Calculated properties

rev-vdW-DF2 run on Sc2Si4O11 (P-1, #2) finished: ΔEf = -3.1 eV per atom
PBEsol+U run on La3Mg4Y (P4/mmm, #123), keeping the Sr3Mg4Y lattice finished: density of states within about 0.2 eV of the Fermi energy = 1.224 states/eV per atom